The band of the Si-O stretch of OH bonded to Si (mixed with the motion of the slab's own bonds; bend of OH bonded to Si; the higher in wavenumber of 2 such; one mode per cell) at the reacting site after the step O-H* + O-Si(nPr)Cl2* → (O)2Si(nPr)Cl* + HCl (earlier: Si(nPr)Cl3 binds at O-H and loses Cl as HCl) on amorphous SiO2 with 4.1 OH per nm² (1.5 nm² cell) was studied in DFT (PBEsol) (remark: not checked against measurements; one small patch, and a learned potential made the glass; the product may have lower forms), where its infrared band strength per cell for out-of-plane polarisation equals 140 km/mol.